{"formula": "WMoS2Se2", "sg": "P3m1", "case": "Bi substituting for S (next to 3 W), under +1.5% of biaxial strain in the (0001) plane, 1 in 8", "xc": "PBE+D3(BJ)", "a [Å]": 3.261, "lattice parameter c [Å]": 12.68, "avg. dopant–NN distance (3 neighbors) [Å]": 2.863, "lattice volume change on a per-atom basis [%]": 2.542}
{"formula": "Rb2LiInCl6", "sg": "Fm-3m", "xc": "PBEsol", "a [Å]": 10.09, "crystal density [g/cm3]": 3.270, "avg. NN distance rNN [Å]": 2.724, "mean bond length at the Rb site for 12-fold coordination [Å]": 3.567}
{"formula": "Li11Mg", "sg": "P-6m2", "case": "Cu substituting for Li (site 4 of 6), 1 in 44", "xc": "PBEsol", "a [Å]": 3.066, "lattice parameter c [Å]": 29.53, "avg. dopant–NN distance (12 neighbors) [Å]": 2.927, "lattice volume change on a per-atom basis [%]": -2.593}
{"formula": "TiSn2S6", "sg": "C2/m", "case": "point defect Bi(Sn), substituted fraction x = 1/6", "xc": "PBE+D3(BJ)", "a [Å]": 12.82, "b-axis lattice constant [Å]": 3.604, "lattice parameter c [Å]": 8.407, "avg. dopant–NN distance (6 neighbors) [Å]": 2.731, "lattice volume change on a per-atom basis [%]": 0.038}
{"formula": "magnesium metasilicate (MgSiO3)", "sg": "C2/m", "case": "point defect N(O) (site 3 of 3), substituted fraction x = 1/18", "xc": "PBEsol", "a [Å]": 12.51, "b-axis lattice constant [Å]": 2.906, "lattice parameter c [Å]": 5.638, "mean distance between the dopant and the closest atom [Å]": 1.680, "lattice volume change on a per-atom basis [%]": 0.700}
{"formula": "GaAlO3", "sg": "Cm", "xc": "PBE", "a [Å]": 12.22, "b-axis lattice constant [Å]": 3.011, "lattice parameter c [Å]": 5.772, "β (conventional cell) [degrees]": 103.8}
{"formula": "MnCr2O4", "sg": "Fd-3m", "measured": "a = 8.45 Å (H1_1 (spinel type), diffraction)", "xc": "PBE", "a [Å]": 8.462}
{"formula": "Ta4NbC5", "sg": "R-3m", "case": "B substituting for C (site 2 of 3), 20% B", "xc": "r2SCAN", "a [Å]": 3.177, "lattice parameter c [Å]": 38.97, "avg. dopant–NN distance (6 neighbors) [Å]": 2.270, "lattice volume change on a per-atom basis [%]": 1.637}
{"formula": "TiNb3Al2C2", "sg": "P3m1", "case": "point defect Zn(Al) (next to 6 Al, 3 Nb and 3 Ti), substituted fraction x = 1/8", "xc": "PBEsol", "a [Å]": 3.071, "lattice parameter c [Å]": 13.81, "avg. dopant–NN distance (12 neighbors) [Å]": 2.961, "lattice volume change on a per-atom basis [%]": -0.013}
{"formula": "GaB4P5", "sg": "Cm", "case": "point defect Be(B) (site 2 of 4), substituted fraction x = 1/12", "xc": "PBEsol", "a [Å]": 11.08, "b-axis lattice constant [Å]": 3.277, "lattice parameter c [Å]": 8.241, "avg. dopant–NN distance (4 neighbors) [Å]": 2.074, "lattice volume change on a per-atom basis [%]": 1.148}
{"formula": "Ga3AlAs2P2", "sg": "P1", "xc": "r2SCAN", "a [Å]": 3.935, "b-axis lattice constant [Å]": 6.812, "lattice parameter c [Å]": 6.814}
{"formula": "GeSi2O6", "sg": "C2", "xc": "PBE", "a [Å]": 8.807, "b-axis lattice constant [Å]": 5.005, "lattice parameter c [Å]": 5.576, "β (conventional cell) [degrees]": 90.69}
{"formula": "magnesium silicon nitride (MgSiN2)", "sg": "R3m", "case": "point defect C(N) (4-fold site), 25% C-doped", "xc": "PBEsol", "a [Å]": 3.051, "lattice parameter c [Å]": 16.51, "mean distance between the dopant and the closest atom [Å]": 1.762, "lattice volume change on a per-atom basis [%]": 2.256}
{"formula": "H2CrO2", "sg": "Cmc2_1", "xc": "r2SCAN+rVV10", "remark": "not the ground state", "a [Å]": 3.046, "b-axis lattice constant [Å]": 10.51, "lattice parameter c [Å]": 5.575, "crystal density [g/cm3]": 3.199, "avg. NN distance rNN [Å]": 1.183, "average interlayer distance d [Å]": 5.257}
{"formula": "HfZr", "sg": "P-6m2", "case": "point defect Sc(Zr), substituted fraction x = 1/18", "xc": "PBE", "a [Å]": 3.218, "lattice parameter c [Å]": 5.110, "avg. dopant–NN distance (12 neighbors) [Å]": 3.189, "lattice volume change on a per-atom basis [%]": -0.023}
{"formula": "TaNb5N6", "sg": "Pmm2", "case": "point defect O(N) (site 4 of 4), substituted fraction x = 1/12", "xc": "PBEsol", "a [Å]": 2.930, "b-axis lattice constant [Å]": 8.578, "lattice parameter c [Å]": 5.071, "avg. dopant–NN distance (6 neighbors) [Å]": 2.233, "lattice volume change on a per-atom basis [%]": 0.127}